{"compound": "amorphous InGaZnO₄", "system": "Zn atom (neighbours O at 1.94, 2.08 and 2.10 Å; H at 1.60 Å; nearest metal In at 2.88 Å; 1.6 Å from the defect) at interstitial H (charge -1; as H on metal; nearest metals Zn at 1.6 Å, In at 2.0 Å, Zn at 2.5 Å, Zn at 2.5 Å and Ga at 3.0 Å)", "method": "HSE06 ΔSCF on r²SCAN geometries", "remark": "not checked against measurements; a learned potential made the glass; usually not the lowest form at this charge; without the cell's charged background, about 0.2 eV higher per unit of positive charge", "core-level Zn 2p binding-energy shift (relative to its element's mean in the defect-free film) [eV]": 0.23}